Computed values

PBEsol predicts that O substituting for S (2-fold site) in NaBS2 (R-3c) (1 in 24) has a substitution energy of -3.04 eV.
HSE06 gives Al₂B₂P₃As (112̄0) (P3m1) (8.8 Å thick film) a CBM depth below vacuum of 3.96 eV.
r²SCAN gives Ca₄Mg (110) (P4̄2₁c) (14.9 Å thick film) a surface energy per unit area of 0.45 J/m^2.
r²SCAN+SOC predicts that the (11-20) surface of RaO (P63/mmc) (15.5 Å film) has a CBM depth below vacuum of 0.79 eV.
HSE06 predicts that Fr₂MoOCl₅ (100) (I4mm) (10.9 Å thick film) has a computed bandgap of 2.55 eV.
r²SCAN+SOC predicts that P(Si) (site 2 of 9) in ordered Ge₀.₅Si₄.₅C (Pmm2) (1 in every 36 substituted) (remark: doubtful: it includes the strain energy of another functional's geometry) has a substitution energy of -0.21 eV.
r²SCAN+SOC gives Va(La)⁰ (14-fold site) in La₅Pd₂Au (I4/mcm) (32-atom simulation cell) an electronic density of states near the Fermi level (within about 0.4 eV) of 1.093 states/eV per atom.
r²SCAN predicts that Zn substituting for Pd in Pd2B (Pnnm) (1 in 16) has an electronic density of states near the Fermi level (within about 0.4 eV) of 0.234 states/eV per atom.
HSE06 gives a two-dimensional (2D) nanosheet of NiCO₅ (P1) (1-layer-thick film) (remark: doubtful: the run may have ended in a false, metastable or unconverged electronic or spin state) a valence band maximum below the vacuum level of 6.61 eV.
GFN1-xTB (tight binding) predicts that Pb6STeSe4 (Cm) has a maximum zone-centre vibrational frequency of the computational cell of 253.8 cm-1 and a ΔE_mix vs. C2/m Pb₆STe₅ and C2/m Pb₆SSe₅ of -5.295 meV/atom.
PBEsol gives In2TaNbO8 (C2) a ΔE_mix vs. C2 InTaO₄ and C2 InNbO₄ of 0.378 meV/atom.
MACE-MPA-0 (machine-learned potential) predicts that Mo(Nb) (site 5 of 5) in ordered NbAs₀.₅P₀.₅ (C2) (1 in every 16 substituted) has a substitution energy of 0.95 eV.
HSE06 gives Al6C3N2 (R-3m) a computed largest spacing between adjacent energy levels near the Fermi level of 0.415 eV and a computed HOMO-LUMO energy gap ΔE_HL of 0.415 eV.
PBEsol predicts that a (110) surface slab of TiNbO₄ (approximately 7 Å in thickness, {100}-oriented in the parent tetragonal frame, sulfur in place of the outermost oxygen) has an avg. NN distance r_NN of 1.994 Å, an out-of-plane distance between the outermost atoms of 8.013 Å and a shortest interatomic distance between a substituted site and the remainder of the film of 2.303 Å.
PBEsol gives B19 VPt (001) (9.5 Å thick film) an E_vac − E_F of 5.19 eV.
BEEF-vdW predicts that ordered LaCu₄Al₀.₅In₀.₅ (Immm) has an electronic density of states near the Fermi level (within about 0.4 eV) of 0.531 states/eV per atom.
r²SCAN+SOC gives As(Bi) in Sc₅SnBi₄ (I4/m) (1 in every 12 substituted) an electronic density of states near the Fermi level (within about 0.4 eV) of 0.318 states/eV per atom.
rev-vdW-DF2 predicts that SbSe₂ (C2/m) has a CBM effective mass of 0.18 mₑ.
r²SCAN predicts that the (110) surface of IrSbAs (P21/c) (8.5 Å film) has an E_vac − E_F of 4.66 eV.
PBEsol gives Si(Ge) in CaNiAgGe (P4/nmm) (1 in every 8 substituted) an electronic density of states near the Fermi level (within about 0.4 eV) of 0.591 states/eV per atom.
SOGGA predicts that the (001) surface of Ba2PbF6 (Immm) (19.2 Å film) has a CBM depth below vacuum of 0.62 eV.
r²SCAN+rVV10 predicts that Cl substituting for S (site 2 of 4) in MnSb2S4 (P-1) (1 in 16) (remark: not the ground state) has a unit-cell parameter a of 3.910 Å, a b-axis length of 6.525 Å, a c lattice constant of 13.79 Å, a ⟨d⟩ from the doped site to its 3 NNs of 2.796 Å and a change in average atomic volume of 0.783 %.
r²SCAN+SOC gives Va(Se)⁰ (6-fold site) in a sheet of In₃Se₄ (in the indium-rich limit, using a cell of 28 atoms) a formation energy of 1.03 eV.
PBEsol gives the (100) surface of La4InTe3 (I4/mmm) (12.8 Å film) an electronic density of states near the Fermi level (within about 0.2 eV) of 0.462 states/eV per atom.
PBEsol predicts that Va(Nb)⁰ (site 5 of 5) in Nb₁₁W (Immm) (36-atom simulation cell) has an electronic density of states near the Fermi level (within about 0.4 eV) of 1.251 states/eV per atom.
HSE06 gives GaAl3As3Sb (P3m1) a computed bandgap of 0.89 eV.
r²SCAN gives Va(Si)⁰ in MnCo₂Si (P4/mmm) (32-atom simulation cell) (remark: doubtful: the average over energy may be far from the value at the Fermi level itself, and can even change the other way) a spin polarization near E_F of 44.48 %.
r²SCAN gives Au substituting for Ag (site 2 of 4) in AgVO3 (P1) (1 in 8) a unit-cell parameter a of 3.557 Å, a b-axis length of 8.010 Å, a c lattice constant of 9.568 Å, a ⟨d⟩ from the doped site to its 5 NNs of 2.505 Å and a change in average atomic volume of 1.877 %.
PET-OMAD-S (machine-learned potential) gives Va(Ti)⁰ (next to 1 C, 2 N and 3 O) in Ti₆CN₂O₃ (P1̄) (pure-element reservoirs, 36-atom supercell) a formation energy of 2.05 eV.
r²SCAN predicts that Sr₄Au₂N (100) (I4/mmm) (7.6 Å thick film) has a surface energy per unit area of 0.51 J/m^2.
PBEsol gives Pb₄CdSe₂Te₃ (Cm) a unit-cell parameter a of 7.628 Å, a b-axis length of 4.399 Å and a c lattice constant of 18.05 Å.
PBEsol gives Y₂Rh₂Au (100) (P4/mbm) (3.6 Å thick film) an E_vac − E_F of 3.38 eV.